Computed values

With PET-OMAD-S (machine-learned potential), we obtain for ZrSnPt6 in Fm-3m a formation energy of -0.71 eV atom⁻¹.

Calculations on BaCuSn in P4/nmm with LDA yield a computed band gap of 0.00 eV.